| compound | space group | system | method | DOS within ~0.4 eV of EF [states/eV per atom] |
|---|---|---|---|---|
| HfTi4S4Se6 | P3m1 | -2.4% uniaxial strain along [1-100] | v2-sregTM | 0.305 |